DFT results

A C atom (bonded to 3 H and C; one of 3 alike) of intact adsorbed NEt3 on bare Mo(110) surface (coverage 0.89 per nm²) was studied in r2SCAN ΔSCF on r2SCAN+rVV10 geometries (remark: its lab check passed, but had no case like this; the hole is probably overscreened in this small cell; a charge-transfer final state, so the main line may lie higher), where its C 1s binding energy (referenced to the Fermi level, calibrated to one measured line) equals 285.76 eV.
A C atom (in C4HF5; bonded to 2 F and C) of reacted hexafluorobutadiene (split into C4HF5 (with H from the slab, on N) and F (with no bond to the surface)) on AlN(0001), with NH2 on three in four of the top Al atoms and NH3 on the rest (coverage 1.00 per nm²) was studied in r2SCAN ΔSCF on r2SCAN+rVV10 geometries (remark: its lab check passed, but had no case like this; the slab has an unscreened polarization field; the slab's own field lowers the top's lines by roughly 0.55 eV against the substrate's; other products may be lower), where its C 1s binding energy (referenced to the vacuum level of the adsorbate-free surface, calibrated to one measured line) equals 293.29 eV.
Within RPBE ΔSCF on r2SCAN+rVV10 geometries, a C atom (in C6H15O3Si; bonded to 2 H, O and C; C-O 1.44 Å, C-C 1.51 Å; one of 2 alike) of reacted Si(OEt)4 (split into C6H15O3Si (on W) and C2H5O (on W)) on bare W(110) surface (coverage 0.88 per nm²) (remark: its lab check passed, but had no case like this; other products may be lower) is found to have a C 1s binding energy (referenced to the Fermi level, calibrated to one measured line) of 286.25 eV.
Within HSE06 ΔSCF on r2SCAN+rVV10 geometries, a C atom (in C3H10N, which has no bond to the surface; bonded to 2 H, N and C) of reacted HNEtMe (turned into C3H10N (with H from the slab, with no bond to the surface)) on α-quartz SiO2(0001) with a geminal silanol density of 9.7 nm⁻² (coverage 0.70 per nm²) (remark: its lab check passed, but had no case like this; other products may be lower) is found to have a C 1s binding energy (referenced to the vacuum level of the adsorbate-free surface, calibrated to one measured line) of 292.57 eV.
Within r2SCAN ΔSCF on r2SCAN+rVV10 geometries, a C atom (bonded to H and 2 C; C-C 1.38 to 1.39 Å; one of 2 alike) of gaseous benzaldehyde (isolated molecule) is found to have a C 1s binding energy (referenced to the vacuum level, calibrated to one measured line) of 290.73 eV, a C 1s chemical shift referenced to the carbon atom bonded to 4 H in the free CH4 molecule of -0.11 eV, an initial-state contribution to the C 1s core-level shift relative to C bonded to 4 H in gas-phase CH4 of 1.24 eV and a C 1s final-state shift (screening part only) vs. C bonded to 4 H in CH4(g) of -1.35 eV.
A C atom (in C3H5O2; bonded to 2 H and 2 C) of reacted EtCOOH (split into C3H5O2 (on Ti) and H (on Ti)) on bare TiN(100) (coverage 0.86 per nm²) was studied in r2SCAN ΔSCF on r2SCAN+rVV10 geometries (remark: its lab check passed, but had no case like this; other products may be lower; the hole is probably overscreened in this small cell; a charge-transfer final state, so the main line may lie higher), where its C 1s binding energy (referenced to the Fermi level, calibrated to one measured line) equals 286.26 eV.
Within HSE06 ΔSCF on r2SCAN+rVV10 geometries, a C atom (in C2H5; bonded to 3 H and C) of reacted GaEt3 (split into C4H10Ga (on O) and C2H5 (on Ga)) on clean surface of InGaZnO4 in the amorphous phase (coverage 0.86 per nm²) (remark: its lab check passed, but had no case like this; one small patch, and a learned potential made the glass; other products may be lower) is found to have a C 1s binding energy (referenced to the vacuum level of the adsorbate-free surface, calibrated to one measured line) of 290.14 eV.
Within PBEsol ΔSCF on r2SCAN+rVV10 geometries, a C atom (in C3H9Si; bonded to 3 H and Si; one of 3 alike) of the adsorbed product of the step O-H* + SiMe3(NMe2) → O-SiMe3* + HNMe2 on 4H-SiC(0001), with one OH on each top Si atom (coverage 1.02 per nm²) (remark: its lab check passed, but had no case like this; an idealized termination; the product may have lower forms) is found to have a C 1s binding energy (referenced to the vacuum level of the adsorbate-free surface, calibrated to one measured line) of 288.96 eV and a C 1s CLS relative to the substrate component of 1.09 eV.